First-principles data

## β-Si$_3$N$_4$(0001), surface coverage 6.0 NH$_2$ nm⁻² and 6.0 NH nm⁻², reaction N-SiH2I* + NH3 → N-SiH2(NH2)* + HI (co-reactant's ligand exchange; following N-H* + SiH2I2 → N-SiH2I* + HI; the grafted Si is bonded to one NH of the surface), slab model with a 1.50 nm² lateral cell
rev-vdW-DF2//r²SCAN+rVV10 results
remark: not checked against measurements
pre-reaction adsorption energy, negative when bound: -0.30 eV
reaction energy with both reactants and products at infinite separation: 0.47 eV
reaction energy ΔE, separated reactants → adsorbed products (before desorption): -0.44 eV
E$_{des}$ (product): 0.91 eV

## GaBr$_3$ adsorbed on hydroxylated α-cristobalite SiO$_2$(101) with 4.9 single Si–OH groups per nm², not dissociated, surface concentration 0.61E14 cm-2
rev-vdW-DF2//r²SCAN+rVV10 results
remark: the same calculation in r2SCAN+rVV10 missed its lab check; counts from the monomer, though the vapour can be largely dimers
binding energy to the surface (negative if bound): -1.02 eV

## bare TiN(100) substrate compared with an amorphous Si$_3$N$_4$ substrate exposing 4.3 NH$_2$ and 4.3 NH sites per nm², initial uptake of bis(ethylcyclopentadienyl)ruthenium after the inhibitor hexamethyldisilazane (100 Pa; a full layer wherever it stays), under 10 Pa of precursor
transition-state theory on r²SCAN+rVV10 (no better than guessing on published processes) results
remark: this method missed its lab check on sticking probabilities; first steps on ideal surfaces, not a film's selectivity; one patch of a glass that a learned potential made; the slab has a lower form; this approach missed its lab check on selectivity; uptake on Si3N4 is rough; uptake on TiN(100) is rough
log₁₀ of the uptake-rate ratio of TiN(100) to Si$_3$N$_4$ at 150 °C: 4.4
log₁₀ of the uptake-rate ratio of TiN(100) to Si$_3$N$_4$ at 250 °C: 3.7
log₁₀ of the uptake-rate ratio of TiN(100) to Si$_3$N$_4$ at 350 °C: 3.2

## supported Al_3 cluster on SiC(0001) (4H polytype, one terminal H on every top Si site), lowest-energy 3D or upright configuration
r²SCAN+rVV10 results
closest Al···Al contact within the cluster: 2.50 Å
distance to the nearest surface H atom: 2.87 Å
Σq_Bader over the cluster atoms: 0.05 e
Hirshfeld net spin population N↑ − N↓ of the cluster: 0.9 μB
cluster–support adhesion energy, E$_{adh}$ (gas-phase cluster fixed in the adsorbed geometry as reference, positive for binding): 0.27 eV

## Hf$_{0.5}$Zr$_{0.5}$O$_2$ in the tetragonal P42/nmc structure with Gd replacing 6.25% of the cations, charge-balanced by vacancies on 1.56% of the O sites, zero stress, one Hf$_{15}$Zr$_{15}$Gd$_2$O$_{63}$ special quasirandom structure (SQS)
DFT (LDA) results
remark: not checked against measurements
shortest edge length of the pseudo-cubic unit cell: 5.040 Å
intermediate edge length of the pseudocubic cell: 5.056 Å
longest cell edge in the pseudocubic setting: 5.087 Å

## wurtzite BeO in P63mc, Co on Be's site, with the pure elements as reservoirs
rev-vdW-DF2 with HSE06 band edges results
remark: not checked against measurements
formation energy for E$_F$ in the middle of the band gap: 5.82 eV
q minimizing the formation energy E$_f$(q) at E$_F$ = E$_g$/2 above the VBM: 0.00 e

## W(110) with adsorbed WO((CH$_3$)$_3$CN)
optB88-vdW//rev-vdW-DF2 results
remark: the same calculation in rev-vdW-DF2 missed its lab check
formation energy with W(s), CH$_4$(g), NH$_3$(g), H$_2$O(g) and H$_2$(g) as reference species: 0.21 eV

## thermal ALD of NiAl on Al/Ni-terminated NiAl(110) from Ni(tmeda)Cl2, then Al(CH3)2Cl, then H2, doses: 10 Pa for 2 s then 100 Pa for 10 s then 100 Pa for 10 s, with 5 s purges, tmeda: tetramethylethylenediamine
a mean-field microkinetic model on rev-vdW-DF2 (worse than guessing on published processes) results
remark: this model missed its lab check; the model has no sink for the precursor's carbon, so any that stays limits growth; self-limited growth, off the film's composition, with solid C favoured; not yet steady
net growth per cycle (GPC) of Al at 100 °C: 0.00 atoms/nm²
net growth per cycle (GPC) of Ni at 100 °C: 0.18 atoms/nm²

## As DB with one Al, one Ga and one In back bond near the Al$_2$O$_3$/As-terminated In$_{0.5}$Ga$_{0.5}$As(001) interface, 1.1 Å into the In0.5Ga0.5As from interface 1, the upper As-terminated (001) face of In0.5Ga0.5As against Al2O3, total charge -1, reaction: As-H + H in a bond of the channel → bare As + H2
r²SCAN + harmonic transition-state theory results
remark: one path at one site in one model; the bonds that change differ from those named; the H2 is bound to the site; only H's modes are counted, with one too many at the saddle; no tunnelling; not checked against measurements
k$_H$/k$_D$ for the forward reaction at 125 °C: 0.7
k$_H$/k$_D$ for the forward reaction at 400 °C: 0.8

## substrate-free HfO$_2$ film with a thickness of 8 cation layers, cut parallel to the (101) plane of the polar Pca21 crystal, polar axis along c, 1 HCl adsorbed on each surface per 36 Å² cell
r²SCAN+rVV10 results
remark: not checked against measurements; it may have no barrier to the lower form; only metastable
mean bond length of Cl bound to 1 cation (at the polarization's negative face): 2.36 Å
mean Bader charge of Cl bound to 1 cation (at the polarization's negative face): -0.64 e
avg. O bond length (O CN = 3, negative polar face): 2.09 Å
average Bader charge of O bonded to 3 cations at the negative polar face: -1.29 e
average bond length of OH coordinated to 1 cation on the negatively polarized surface: 1.91 Å
mean q$_{Bader}$ of OH bound to 1 cation (P− surface): -0.61 e

## a shorted capacitor of tetragonal (P4mm) KNbO3 (001) between IrO2-ended SrIrO3(001) electrodes, 17 cation planes thick, ending in KO, cubic perovskite SrIrO3 strained to fit the film, abrupt single-domain model
TASK on r²SCAN+rVV10 geometries results
remark: the same calculation in r2SCAN+rVV10 missed its lab check; sensitive to spin; includes any change in the interface's bonding
ferroelectric modulation of the electron barrier height (polarisation away from minus towards the electrode): 1.00 eV

## the reaction cyclo[C(CH2CH3)CH2CH2CH2CH2CH2]* → cyclo[C(CH2CH3)CH2CH2CH2CH2CH]* + H* on Ru(0001)
RPBE//rev-vdW-DF2 results
remark: not checked against measurements
surface reaction energy ΔE, each adsorbate in its own cell: -0.52 eV